Calculated properties

the gas-phase dissociative ionization e⁻ + Pt(OH)2 → Pt(OH)⁺ + OH + 2 e⁻ / B2GP-PLYP-D3(BJ)//ωB97X-D3(BJ) (remark: not checked against measurements; a ground state's spin is unsure) / thermochemical threshold energy at 0 K: 12.72 eV
gas-phase ion-pair formation e⁻ + ZrCl4(OMe2) → ZrCl4⁻ + Me2O⁺ + e⁻ / r2SCAN-D4//ωB97X-D3(BJ) (remark: not checked against measurements) / thermochemical threshold energy at 0 K: 8.64 eV